Calculated properties

Calculations on the reaction cyclo[C(CH(CH2)(CH3))CHCHC(CH3)CHCH]* + O* → cyclo[C(C(CH2)(CH3))CHCHC(CH3)CHCH]* + OH* on Ru(10-15) with rev-vdW-DF2 (remark: a lower path, on which other bonds change too, may exist) yield a length of the breaking C-H bond in the transition state of 1.42 Å, a H-O bond length in the transition state (forming bond) of 1.36 Å, a ν_imag of the transition state (magnitude, slab frozen) of 1468 cm-1, a net Bader charge of the adsorbate at the transition state of -1.31 e and a ZPE correction to the forward barrier of -0.22 eV.
With rev-vdW-DF2, we obtain for the decomposition of adsorbed C6H6 to an adsorbed CCHCHCHCHCH ring and an adsorbed hydrogen atom on Ir(100) a length of the breaking C-H bond in the transition state of 1.55 Å, a ν_imag of the transition state (magnitude, slab frozen) of 844 cm-1, a net Bader charge of the adsorbate at the transition state of -0.17 e and a ZPE correction to the forward barrier of -0.17 eV.